Computed values

formula & system & theory & remark & result \\
\hline
germanium vacancy close to the interface between SiO$_{2}$ and Si$_{0.5}$Ge$_{0.5}$(001) strained to the Si lattice constant & d = 9.0 Å into Si$_{0.5}$Ge$_{0.5}$, interface 2, 2 Ge + 2 Si neighbours bonded to the site, E$_{F}$ at VBM of Si$_{0.5}$Ge$_{0.5}$, Ge reference & DFT-r2SCAN & one site in one model; a nearby site is lower; a lower state of another sort isn't counted; not converged with the cell's size; not checked against measurements & E$_{f}$ (q = -2) 3.46 eV \\
CHCHCCHCH$_{2}$CHC/Pt(111) & - & optB88-vdW//rev-vdW-DF2 & the same calculation in rev-vdW-DF2 missed its lab check & formation energy with CH$_{4}$(g) and H$_{2}$(g) as reference states 6.53 eV \\
CH$_{2}$CH$_{2}$OH adsorbed on the Mo(110) surface precovered with 1.7 × 10^14 C$_{6}$H$_{6}$/cm² & 1.75 nm² surface supercell & RPBE//rev-vdW-DF2 & the same calculation in rev-vdW-DF2 missed its lab check on clean surfaces & formation energy relative to CH$_{4}$(g), H$_{2}$O(g) and H$_{2}$(g) 2.46 eV \\
SiH$_{3}$SiH$_{2}$ on the (0001) surface of ruthenium precovered with 11.8 fluorine atoms per nm² & 1.02 nm² surface supercell & rev-vdW-DF2 & this method missed its lab check on clean surfaces; an adsorbed state may be short-lived & formation energy with SiH$_{4}$(g) and H$_{2}$(g) as reference states -1.41 eV \\
extra N atom at an interstitial site near the SiO$_{2}$/Si$_{3}$N$_{4}$ interface & 3.1 Å into the amorphous Si3N4 from interface 1, bonded to 1 N + 2 Si at charge +1, bonded to 3 Si at charge -3, Fermi level at the VBM of amorphous Si3N4, against N2 molecules & HISS & one site in one model; not checked against measurements & E$_{f}$ (q = +1) 0.20 eV; E$_{f}$ (q = 0) 1.41 eV; E$_{f}$ (q = -1) 3.45 eV; E$_{f}$ (q = -2) 7.47 eV; E$_{f}$ (q = -3) 11.25 eV \\
Cl interstitial defect in amorphous Ga$_{2}$O$_{3}$ & at a site where it rests at charge -1 as a chloride ion, with Cl bonded to Ga at 2.63 Å, Fermi level at the conduction band minimum, against ½Cl2 & HSE06 (relaxed in HSE06) & a learned potential made the glass; not checked against measurements; one site in one model & E$_{f}$ (q = -1) -0.72 eV \\
a Si vacancy near the interface of SiO2 on relaxed Si0.25Ge0.75(001) & 1.0 Å into the Si0.25Ge0.75 from interface 1, at a site bonded to 1 Ge + 1 O + 2 Si, Fermi level at the VBM of Si0.25Ge0.75, against Si & DFT-HSE06 & one site in one model; the defect moves or rebonds away from this site; its rebonding leaves an atom further out short of a bond; not converged with the cell's size; not checked against measurements & E$_{f}$ (q = -3) 5.20 eV \\
near-interface oxygen interstitial in a-Al$_{2}$O$_{3}$/bixbyite-In$_{2}$O$_{3}$(001) & 2.7 Å into the amorphous Al2O3 from interface 2, bonded to 1 Al + 1 In + 1 O at charge +2, bonded to 3 Al at charge -2, Fermi level at the VBM of bixbyite In2O3, against O2 molecules & HISS & one site in one model; its depth differs with its charge; not checked against measurements & E$_{f}$ (q = +1) -0.79 eV \\
Si(CH3)2(N(C(CH3)(NCH(CH3)2))(CH(CH3)2)) adsorbed on Co(0001) & - & RPBE//rev-vdW-DF2 & the same calculation in rev-vdW-DF2 missed its lab check & formation energy relative to CH$_{4}$(g), NH$_{3}$(g), SiH$_{4}$(g) and H$_{2}$(g) 10.05 eV \\
single H atom on the (100) facet of CoSi terminated by both Co and Si, precovered with 15.4 H per square nanometre & 1.17 nm² surface supercell & optB88-vdW//rev-vdW-DF2 & the same calculation in rev-vdW-DF2 missed its lab check on clean surfaces & energy of formation from H$_{2}$(g) 0.11 eV; ΔΔE_ads vs. clean surface (positive = weaker binding) 0.30 eV \\
CHCHC adsorbed on Ni-terminated δ-Ni$_{2}$Si(100) (axes b < a < c) precovered with 15.3 Si per nm² & 1.05 nm² surface supercell & optB88-vdW//rev-vdW-DF2 & the same calculation in rev-vdW-DF2 missed its lab check on clean surfaces & formation energy with CH$_{4}$(g) and H$_{2}$(g) as reference states 3.53 eV; ΔΔE_ads vs. clean surface (positive = weaker binding) -0.22 eV \\
SiH$_{2}$Cl adsorbed on the F-precovered (16.9 nm⁻²), Si-terminated (112) surface of tetragonal WSi$_{2}$ & 1.24 nm² surface supercell & RPBE//rev-vdW-DF2 & the same calculation in rev-vdW-DF2 missed its lab check on clean surfaces; the surface itself rearranges; the layer rearranges into a lower form than its reference; the layer has a lower arrangement that the search missed; may include a further rebuilding of the surface & formation energy relative to SiH$_{4}$(g), HCl(g) and H$_{2}$(g) 0.49 eV; ΔΔE_ads vs. clean surface (positive = weaker binding) 1.69 eV \\